Simulation summary

According to rev-vdW-DF2, W3ReS4Te4 (Pm, #6) has a N(E) within ~0.4 eV of EF of 0.239 states/eV per atom.
At the r2SCAN meta-GGA level, VWO4 (Pmc21) (on the lattice of TiVO4) shows a N(E) within ~0.4 eV of EF of 0.288 states/eV per atom, a spin polarization around the Fermi energy of 31.46 % and a highest spin magnetic moment among all atomic sites of 1.523 μB.